DFT (PBE) predicts that Sc2AlBiO6 (R3) (R3 order with 88% unlike pairs) (remark: doubtful: it includes the strain energy of another functional's geometry) has a formation enthalpy of -2.71 eV per atom.